Calculated properties

Compound  Symmetry  System  Method  Result
GdNiSb2 (gadolinium nickel antimonide)  P4/nmm, tetragonal  (102) surface  r2SCAN meta-GGA  E_vac − E_F 4.37 eV
Cu2Al2Se3S  C2, monoclinic  interstitial chlorine atom (Cl_i)  r²SCAN, against HSE06's band edges  energy of the defect's acceptor level (E_VBM = 0) 1.17 eV; deepest defect level measured from the nearest band edge 1.17 eV